Simulation summary

[GGA-PBEsol] PdCdHgAl (space group Pm): mean Cd–neighbor distance (10 nearest neighbors) = 2.954 angstrom, mean Hg–neighbor distance (10 nearest neighbors) = 2.963 angstrom